Calculated properties

DFT-r2SCAN run on Tm on top of Cd2SeTe(001) finished: interfacial energy γ = -2.28 J/m^2
DFT-r2SCAN run on Os on top of In2AsP(110) finished: interfacial energy γ = 1.35 J/m^2
DFT-r2SCAN run on TiB on 3C-SiC(001) finished: interfacial energy γ = 1.76 J/m^2
DFT-r2SCAN run on HfOs on top of ZnO(0001) finished: interfacial energy γ = -1.38 J/m^2